Computed values

crystal	case	functional	remark	result
antiferrodistortive SrTiO3	substitutional Os impurity at the Ti site (OsTi), charge +2, spin 1, about C1 symmetry, nucleus: Ti with 6 O at 1.88 to 2.01 Å, 3.94 Å from the atom with the most spin	PBEsol on HSE06 geometries	hardly checked against measurements for such a metal; some of the distortion may be the host's own	isotropic ⁴⁷Ti hyperfine coupling a 1.04 MHz; axial ⁴⁷Ti hyperfine coupling b (A∥ = a + 2b) -0.12 MHz
individual Zr atom on the (0001) surface of Os	-	RPBE	the same calculation in r2SCAN+rVV10 missed its lab check on metal adatoms	adsorption energy from the free atom (negative if bound) -6.803 eV
amorphous Ga-Zn mixed oxide with a molar Ga-to-Zn ratio of 1:5	Zn atom (neighbours O at 1.94, 2.03, 2.05 and 2.18 Å; nearest metal Zn at 2.94 Å; 5.17 Å from the defect) at an O vacancy holding one H (charge 0; as H on metal; the missing O was bonded to 2 Ga and 1 Zn; nearest metals Ga at 1.8 Å, Ga at 1.8 Å, Zn at 1.9 Å, Zn at 3.3 Å and Zn at 3.4 Å)	r²SCAN	not checked against measurements; a learned potential made the glass; it may ionize in a larger cell; the isotropic part lacks core polarization; this form is never the stable one in HSE06	isotropic ⁶⁷Zn hyperfine coupling 12.3 MHz; principal ⁶⁷Zn hyperfine value (smallest in size) 11.6 MHz; principal ⁶⁷Zn hyperfine value (middle in size) 11.8 MHz; principal ⁶⁷Zn hyperfine value (largest in size) 13.5 MHz
amorphous In-Ga-Zn oxide (In:Ga:Zn = 1:1:4)	O atom (bonded to 2 In and 1 Ga; 3.15 Å from the defect) at an O vacancy holding one H (charge +1; as H on metal; the missing O was bonded to 1 In and 3 Zn; nearest metals Zn at 1.8 Å, Zn at 1.8 Å, Zn at 2.0 Å, In at 2.4 Å and Ga at 3.6 Å)	r²SCAN	not checked against measurements; a learned potential made the glass; without the cell's charged background, about 0.2 eV higher per unit of positive charge; with the core hole its sign may differ	initial-state O 1s binding-energy shift (relative to its element's mean in the defect-free film) -0.27 eV; initial-state O 1s binding-energy shift (relative to the same atom without the defect) 0.14 eV
an O vacancy with added F near the interface of SiO2 on Si0.5Ge0.5(001) strained to Si	0.3 Å into the Si0.5Ge0.5 from interface 1	r²SCAN	one site in one model; the same calculation in HSE06 missed its lab check	transition level above valence band of Si0.5Ge0.5 (+1/-1) 0.18 eV
intermediate (IM) on the aqueous-phase pathway for W–O bond breaking by HF in the WO2(OH)-OWO2OH cluster model of WO3	1 further explicit water, etchant at 1 mol/L, a path on which the metal first binds the new group; at this point: with the bond whole and a new group other than water on the metal	ωB97M-V/SMD//B3LYP-D4	-	W-O Wiberg bond order (bond to the leaving group) 0.66; intrinsic atomic orbital charge on the central W 2.10 e; intrinsic atomic orbital charge on the leaving O -0.81 e; W-F Wiberg bond order (new bond) 0.62
tetragonal Hf0.5Zr0.5O2:Sr,Ta (P42/nmc, 6.25% Sr and 12.5% Ta relative to all cations)	no applied stress, one SQS realization with cell contents Hf13Zr13Ta4Sr2O64	r2SCAN+rVV10	the tetragonal cell is distorted, and is tetragonal only on average	volume per cation site 33.69 Å³
amorphous In-Zn mixed oxide with a molar In-to-Zn ratio of 1:2	O atom (neighbours Zn at 1.92 Å (which has 4 O), Zn at 1.94 Å (4 O), In at 2.15 Å (6 O)), melt-quench model no. 7, without defects, 1 eV smearing, energy calibration from the experimental ZnO peak position	LAK with a full core hole on r2SCAN geometries	not checked against measurements; a learned potential made the glass	peak cross-section of the O K-edge absorption (1st of 3 peaks) 1.01 Mb; peak cross-section of the O K-edge absorption (2nd of 3 peaks) 0.65 Mb; peak cross-section of the O K-edge absorption (3rd of 3 peaks) 0.43 Mb